ωB97M-V//ωB97X-D3(BJ) gives the gas-phase dissociation TeMe2⁺ → TeMe + CH3⁺ (remark: not checked against measurements) an energy of dissociation at 0 K of 4.15 eV.
rev-vdW-DF2 on r2SCAN+rVV10 geometries predicts that the reaction Si-H + HCl → Si-Cl + H2 of one molecule with one Si-H bond in amorphous hydrogenated silicon carbonitride (a-SiCN:H) containing 39 at.% hydrogen (Si$_{36}$N$_{22}$C$_{28}$H$_{54}$ model) (for cleavage of one typical Si–H bond of length 1.5 Å, Si center bound to 1 H, 1 N and 2 C, departing H bound to 1 Si) (remark: not checked against measurements; the glass is a bond-switching model) has an energy of the pre-reaction complex relative to the gas-phase molecule and the bare glass of -0.46 eV.
r2SCAN+rVV10 predicts that the reaction Hf(NMe2)4 → Hf(NMe2)3* + NMe2* (dissociative adsorption) on bare GaAs(110) (1.35 nm² cell) has a ZPE contribution to the adsorption energy of the precursor state before reaction of 0.06 eV and a zero-point correction to ΔE$_{rxn}$, from the separated reactants to the product of 0.03 eV.
r2SCAN with a full core hole gives an O atom (of a hydroxyl; neighbours In at 2.10 Å (which has 4 O), In at 2.13 Å (5 O); H at 0.983 Å; 0.98 Å from the defect) at interstitial H (charge +1; as a hydroxyl; nearest metals In at 2.7 Å, In at 2.8 Å, In at 3.1 Å, In at 3.2 Å and In at 3.2 Å) in am-In$_2$O$_3$ (broadening width 1 eV, energies corrected to reproduce the experimental peak in ZnO) (remark: such values missed their lab check; a learned potential made the glass; includes a lasting rearrangement of the glass) a leading-edge position of the O K-edge XAS at σ$_{abs}$ = 0.25 Mb of 532.98 eV, a centre of gravity of the oxygen K-edge X-ray absorption spectrum over 528–548 eV of 539.22 eV, an energy position of peak 1 of 3 in the O K-edge X-ray absorption near-edge structure of 534.3 eV, an O K-edge NEXAFS peak energy (2nd peak out of 3) of 537.6 eV and an O K-edge photoabsorption peak location (no. 3 of 3) of 541.5 eV.
r2SCAN + Boltzmann transport with electron-phonon scattering predicts that HgTl (#221) (remark: this method missed its lab check; the phonons aren't converged) has a phonon contribution to the electrical resistivity at 295 K of 39.6 micro-ohm cm and a carrier mean free path of the electrons at 295 K, as the ρλ product over the electron-phonon resistivity of 2.28 nm.
PBEsol gives TiO$_2$:Al (rutile, 2 Al_Ti + 1 V_O in 16 f.u.) (lowest arrangement found, (100) film at 0% biaxial strain, space group Cm, the ideal rutile cell's axes, single domain at 0 K and fixed strain) (remark: the same calculation in r2SCAN+rVV10 missed its lab check; functionals give different space groups; undoped rutile TiO2 comes out much too soft) a directionally averaged static relative permittivity ε$_r$ of 169, a static k value in the film thickness direction of 114, a static dielectric constant ε$_0$ in the a direction of 115, a static dielectric constant along b of 115 and a static k value in the c direction of 278.
r2SCAN gives B3-type AlN with Nd at 25% cation-site occupancy (stress-free, Al$_{36}$Nd$_{12}$N$_{48}$ SQS supercell, one configuration) (remark: not checked against measurements) a total energy difference with respect to the wurtzite phase of 103.0 meV per formula unit.
a collision-limit estimate on PBE0-D3(BJ) predicts that the gas-phase reaction SnMe3(OtBu) → SnMe2(OtBu) + Me (remark: not checked against measurements) has an upper-limit estimate of log10(k$_∞$ / s⁻¹) at T = 200 °C of -12.2, an upper-limit estimate of log10(k$_∞$ / s⁻¹) at T = 300 °C of -6.8 and an upper-limit estimate of log10(k$_∞$ / s⁻¹) at T = 400 °C of -3.1.
optB88-vdW//r2SCAN+rVV10 predicts that the reaction [I]* + HfCp(NMe2)3 → NMe2* + [I]Hf(C5H5)(NMe2)2 (HfCp(NMe2)3 = (cyclopentadienyl)tris(dimethylamido)hafnium) at a full inhibitor layer of iodoethane (bound by EtI → C2H5* + I*; 1.7 per nm²) on amorphous HfO$_2$ film surface with an areal OH density of 6.7/nm² (cell footprint 1.19 nm²) (remark: not checked against measurements; from a constrained structure, not a true saddle; one patch of a glass that a learned potential made) has an E$_{TS}$ relative to the separated reactants of -0.01 eV and an activation barrier relative to the adsorbed state of 1.27 eV.
PBEsol gives wz-AlN:Zn,Hf with 16.7% Zn and 16.7% Hf as percentages of all cation sites ((0001) film, ε$_{xx}$ = ε$_{yy}$ = +1%, single SQS cell (Al$_{32}$Zn$_8$Hf$_8$N$_{48}$), single ferroelectric domain) (remark: not checked against measurements) a 33 component of the piezoelectric stress tensor e of 2.54 C m⁻², a 31 component of the piezoelectric stress tensor e of -0.64 C m⁻², a 15 component of the piezoelectric stress tensor e of -0.25 C m⁻² and a piezoelectric modulus e$_{31}$,f of a laterally clamped film of -2.02 C m⁻².
r2SCAN-D4//ωB97X-D3(BJ) gives the gas-phase dissociative ionization e⁻ + MoO(NMe2) → Mo(NMe2) + O⁺ + 2 e⁻ (remark: not checked against measurements) a thermochemical threshold at 0 K of 20.46 eV.
r2SCAN with semicore states predicts that an In atom (bonded to 6 O at 2.07 to 2.33 Å) in amorphous In-Ga-Zn oxide (In:Ga:Zn = 4:1:1) (defect-free, quenched sample 3) (remark: such values missed their lab check, which had only other elements; a learned potential made the glass) has a ¹¹⁵In NMR quadrupolar coupling parameter C_Q of 213 MHz.
HSE06 gives O on C's site next to a vacancy of C in C (Fd-3m) (charge 0, spin 1, about C3v symmetry, nucleus: C with 4 C at 1.49 to 1.55 Å, 1.49 Å from the atom with the most spin, mean of 3 alike) a carbon-13 contact hyperfine coupling of -10.0 MHz, a dipolar part of the ¹³C hyperfine interaction, (A∥ − A$_{iso}$)/2 of 0.63 MHz, a N↑ − N↓ in the atom's Voronoi cell of -0.007 electrons, a PAW-sphere s spin population of the atom of -0.003 electrons and a PAW-sphere p spin population of the atom of -0.013 electrons.
PBE0-D3(BJ)//ωB97X-D3(BJ) predicts that the gas-phase dissociative ionization e⁻ + AlBr3(CO) → AlBr3⁺ + CO + 2 e⁻ (remark: not checked against measurements) has a thermochemical threshold at 0 K of 10.80 eV.
r2SCAN+rVV10 gives the reaction B-O + HF → B-F + H-O of one molecule with one B-O bond in borophosphosilicate glass with three B and two P to 14 Si (modelled as Si28B6P4O75) (at one 1.36 Å bond picked for a low transition state, with the attacked B bonded to 3 O, and the leaving O to 1 B and 1 Si at an angle of 139° to the bond, before the molecule comes) (remark: the glass is a bond-switching model) a net atomic charge on the attacked B (Bader) of 2.43 e and a q$_{Bader}$(leaving O) of -1.63 e.
rev-vdW-DF2 predicts that SiBr2N(CH3)2 adsorbed on Si-terminated C49-TiSi2(021) (axes a < c < b) (remark: some starts fell apart, so it may be short-lived) has a nearest-neighbour N_ads–Si_surf distance of 1.98 Å, a nearest-neighbour Si_ads–Ti_surf distance of 2.60 Å, a nearest-neighbour distance from adsorbate Si to surface Si of 2.81 Å, a C-N bond length of the adsorbed species of 1.49 Å, a N-Si bond length of the adsorbed species of 1.94 Å and a longest Si–Br bond in the adsorbed species of 2.37 Å.
PBEsol gives randomly placed interstitial O atoms in Mo (#229) (N$_{defects}$/N$_{sites}$ = 6.0/100) (remark: not fully relaxed) a root-mean-square displacement of atoms from their ideal lattice positions of 0.15 Å, a largest principal strain against the perfect crystal at equal volume (in any cell, uncertain by up to 2 points) of 0.7 % and an average interstitial–Mo coordination number of 5.1.
r2SCAN+rVV10 predicts that trisilylamine adsorbed on Si0.5Ge0.5(100)-(2×1), with one Cl on each dimer atom (coverage 0.82 × 10¹⁴ cm⁻², molecular state) (remark: one random arrangement of the alloy; at best metastable, as a reacted form is lower in r2SCAN+rVV10) has a nearest nonbonded approach of adsorbate Si to surface Cl of 3.39 Å.
r2SCAN-D4//ωB97X-D3(BJ) gives the vapor-phase conversion of WCl$_5$ to W((CH$_3$)$_3$CNH)Cl$_4$ by protonolysis with (CH$_3$)$_3$CNH$_2$ (byproduct HCl) (remark: the same calculation in ωB97M-V missed its lab check on activation energies; strong spin-orbit coupling is left out) a Δ‡H at 298 K (doublet PES, referenced to separated reactants) of 5.0 kJ mol⁻¹.
DD-PBE0 on r2SCAN geometries gives a single Sn impurity atom in amorphous BN with sp² bonding (q = +1, cell-to-cell mean) (remark: not checked against measurements; the glass is a bond-switching model; a lower path may be missing; may be too low, as a lower state was found; charge or spin leaves the guest in some cells) a diffusion barrier for 10 Å of travel starting at the global-minimum site of 3.23 eV.
r2SCAN on HSE06 geometries predicts that a P dopant on a Si site adjacent to a P dopant on a Si site (P$_\text{Si}$–P$_\text{Si}$) in β-N$_4$Si$_3$ (charge +1, spin 1/2, about C1 symmetry, nucleus: Si with 4 N at 1.73 to 1.76 Å, 2.94 Å from the atom with the most spin) (remark: this charge is never the stable one; the isotropic part lacks core polarization) has a ²⁹Si isotropic hf coupling (A$_{xx}$ + A$_{yy}$ + A$_{zz}$)/3 of -21.7 MHz and a ²⁹Si anisotropic HFCC A$_{aniso}$ (A∥ = A$_{iso}$ + 2A_aniso) of -0.85 MHz.
r2SCAN ΔSCF on r2SCAN+rVV10 geometries predicts that an O atom (in C2H3O2; bonded to C, and to Zn of the surface) of reacted acetic acid (split into C2H3O2 (on In and Zn) and H (on O)) on InGaZnO$_4$ (amorphous, bare surface) (θ = 0.86 nm⁻²) (remark: not checked against measurements; one small patch, and a learned potential made the glass; other products may be lower) has an O 1s CLS vs. C-bonded O in gas-phase AcOH of -0.15 eV, an initial-state contribution to the O 1s core-level shift relative to O bonded to C in gas-phase AcOH of 1.89 eV and a final-state contribution to the O 1s core-level shift relative to O bonded to C in gas-phase AcOH of -2.04 eV.
transition-state theory on RPBE//r2SCAN+rVV10 gives the reaction O-H* + Si(OMe)4 → O-Si(OMe)3* + MeOH (first ligand exchange) on OH-covered a-SiO$_2$ with 4.1 OH nm⁻² (cell cross-section 1.45 nm² parallel to the surface) (remark: r2SCAN+rVV10 missed its lab check on barriers; a higher saddle may lie on the way; one patch of a glass that a learned potential made) a base-10 logarithm of the rate constant (s⁻¹) at 100 °C, with the adsorbed state as the initial state of -5.3 and a base-10 logarithm of the rate constant (s⁻¹) at 200 °C, with the adsorbed state as the initial state of -1.6.
RPBE-D3//r2SCAN+rVV10 predicts that OH adsorbed on fluorinated α-Al2O3(0001), with 15.3 bridging F per nm² (coverage 0.73 per nm², intact) (remark: not checked against measurements) has an E$_{ad}$ (negative values indicate attraction to the surface) of -0.13 eV.